| formula | symmetry | system | method | result |
|---|---|---|---|---|
| SmSnBi | Cmcm | - | r2SCAN+rVV10, with independent particles | film extinction coefficient at 193 nm 2.36; n_film(193 nm) 1.12 |
| YWN2 | P-1 | - | r2SCAN+rVV10 | crystal density 10.61 g/cc; energy above the convex hull of competing phases 189 meV atom⁻¹; cohesive energy E_c 6.72 eV atom⁻¹ |
| Zn2SiSe4 | I-4 | - | r²SCAN | ε_elec from r2SCAN 6.47 |
| Mn3Pt12Ga | P4/mmm | - | r²SCAN | total magnetic moment per atom 0.87 μB/atom |
| MgZnTe2 | P-4m2 | - | HSE06 | E_f -0.82 eV atom⁻¹ |
| Nb2O2(Se2O5)(SeO3)2 | Pc | (011) surface | r2SCAN+rVV10 | surface energy γ 0.63 J/m² |
| AgZn2AlSe4 | I-42m | - | r2SCAN+rVV10 | static dielectric constant used in the polaron calculation 9.0 |
| La4GeAsTe2 | P2/m | - | r2SCAN, for the best-conducting or the mean polarisation | energy ħω_pl of the lowest plasma resonance (highest-conductivity or mean polarisation) 0.85 eV |